DFT results

Q: What does HSE06 hybrid DFT give for a-InGaZnO₄ containing one excess H2O as molecular water or two hydroxyls (at a site beside a void where it rests at charge 0 as two hydroxyls, with O bonded to In at 2.15 Å, In at 2.25 Å, Ga at 2.27 Å, and O bonded to Zn at 2.05 Å, Zn at 2.12 Å, In at 2.38 Å) (remark: a learned potential made the glass; not checked against measurements, and a related check on crystals missed; one site in one model)?
A: The energy change on splitting the molecule into two hydroxyl groups is -0.18 eV.